Computed values

compound & symmetry & functional & result \\
\hline
AgGaGeS4 (AGGS) & I-4 & GGA-PBEsol & second-order elastic constant C13 34.96 GPa; second-order elastic constant C33 57.65 GPa; second-order elastic constant C44 28.92 GPa; VRH Poisson's ratio 0.283; polycrystalline longitudinal sound velocity 3.991 km s⁻¹; S-wave velocity of the polycrystalline material 2.196 km s⁻¹ \\
CdLaSi2 & P-3m1 & optPBE-vdW & DOS within ~0.2 eV of EF 0.408 states/eV per atom \\